{"compound": "a-InGaZnO (In:Ga:Zn = 1:1:2)", "system": "O atom (neighbours Ga at 1.84 Å (which has 4 O), Ga at 1.88 Å (4 O), Zn at 1.95 Å (4 O)), quenched, defect-free, sample ID 7, 1 eV broadening applied, energy calibrant: measured ZnO peak", "method": "LAK with a full core hole on r2SCAN geometries", "remark": "not checked against measurements; a learned potential made the glass", "absolute height of the 1st of 2 peaks in the oxygen K-edge absorption spectrum [Mb]": 1.15, "σ_abs at O K-edge peak 2 of 2 [Mb]": 0.56}